Computed values

* V2Li3O5 in C2/m, no. 12: r²SCAN density ρ 4.01 g cm⁻³, decomposition energy (negative if stable) 47 meV per atom, cohesion energy 5.35 eV per atom